## KTlTi2V2O10 (Pna21)
r2SCAN+U results
density: 4.11 g/cm³
energy above competing phases: 3 meV/atom

## Sr3CaY2MgSn5O18 (P21/m)
HSE06 results
density: 6.13 g/cm³
energy above competing phases: 94 meV/atom

## AlMoO4 (Cmmm)
r2SCAN+U results
density: 5.17 g/cm³

## Fe2CoNi (P4/mmm, tetragonal)
r²SCAN results
density: 8.33 g/cm³
energy above competing phases: 75 meV/atom
cohesive energy: 4.76 eV/atom
states at Fermi level: 1.07 per eV per atom

## Sc2Fe (I4/m), no spin
r²SCAN results
density: 4.27 g/cm³
cohesive energy: 4.10 eV/atom
states at Fermi level: 0.755 per eV per atom

## SrSc2Se4 (P2/m)
r2SCAN+rVV10 results
density: 4.36 g/cm³
energy above competing phases: 44 meV/atom
cohesive energy: 5.09 eV/atom

## Al3B (P-3m1, trigonal)
r²SCAN results
density: 2.83 g/cm³
cohesive energy: 4.23 eV/atom
states at Fermi level: 0.268 per eV per atom

## Fe3Pt (Fm-3m, cubic)
r²SCAN results
density: 11.61 g/cm³
energy above competing phases: 27 meV/atom
cohesive energy: 5.09 eV/atom
states at Fermi level: 0.58 per eV per atom

## PbAlAsO6 (P312, trigonal)
r2SCAN+rVV10 results
density: 7.17 g/cm³
energy above competing phases: -5 meV/atom
cohesive energy: 4.86 eV/atom

## ZnSb2 (P2_1/c, monoclinic)
r2SCAN+rVV10 results
density: 5.61 g/cm³
energy above competing phases: -19 meV/atom
cohesive energy: 2.48 eV/atom

## Nb4CN2 (P2/m, monoclinic)
r²SCAN results
density: 8.05 g/cm³
cohesive energy: 7.04 eV/atom
states at Fermi level: 0.416 per eV per atom

## Nd7Mo7O30 (R-3, rhombohedral)
r2SCAN+U results
density: 6.41 g/cm³
energy above competing phases: 13 meV/atom